DFT results

Formula & Space group & Theory & Remark & Excess enthalpy over a mechanical mixture of P4/mmm YZr2Rh3 and P4/mmm YZr2Pt3 [meV atom⁻¹] \\
\hline
YZr2Pt2Rh & #107 & rev-vdW-DF2 & doubtful: it includes the strain energy of another functional's geometry & -0.260 \\